Computed values

Ca5Al3 (I4/mcm); r2SCAN; ρ × λ (worst axis) 39.0 ×10⁻¹⁶ Ω m²; degree of transport spin polarisation 14 %
Mn6Ge2N (P-4m2, tetragonal); r2SCAN; ρ × λ (worst axis) 103 ×10⁻¹⁶ Ω m²
Y4InGaO (Cmcm); r2SCAN; ρ × λ (worst axis) 118 ×10⁻¹⁶ Ω m²
Ba5Pd2Au5 (C2/m); r2SCAN; ρ × λ (worst axis) 41.5 ×10⁻¹⁶ Ω m²
FeW2B2 (Immm, orthorhombic); r2SCAN; ρ × λ (worst axis) 18.1 ×10⁻¹⁶ Ω m²
AlMgSr (Imma, orthorhombic); r2SCAN; ρ × λ (worst axis) 18.5 ×10⁻¹⁶ Ω m²
Al2ZrB6 (P6/mmm, hexagonal); r2SCAN; ρ × λ (worst axis) 20.1 ×10⁻¹⁶ Ω m²
Co5Mn (P-62m, hexagonal); r2SCAN; ρ × λ (worst axis) 9.77 ×10⁻¹⁶ Ω m²; degree of transport spin polarisation 69 %
Ti3CBi (Cmcm, orthorhombic); r2SCAN; ρ × λ (worst axis) 45.5 ×10⁻¹⁶ Ω m²
Pt5HfSi (P4/mmm, tetragonal); r2SCAN; ρ × λ (worst axis) 44.1 ×10⁻¹⁶ Ω m²
AlCuNiHf (P-3m1, trigonal); r2SCAN; ρ × λ (worst axis) 28.7 ×10⁻¹⁶ Ω m²
InZnCa2 (P4/mmm, tetragonal); r2SCAN; ρ × λ (worst axis) 26.0 ×10⁻¹⁶ Ω m²
Zr4PdPt3 (Pm); r2SCAN; ρ × λ (worst axis) 24.6 ×10⁻¹⁶ Ω m²
Ru3Fe3MgP4 (P-6m2, hexagonal); r2SCAN; ρ × λ (worst axis) 37.8 ×10⁻¹⁶ Ω m²
FeRh5Ga2 (I4/mmm); r2SCAN; ρ × λ (worst axis) 13.9 ×10⁻¹⁶ Ω m²; degree of transport spin polarisation -2 %
Al3PdIr2Zr2Hf (Amm2, orthorhombic); r2SCAN; ρ × λ (worst axis) 55.3 ×10⁻¹⁶ Ω m²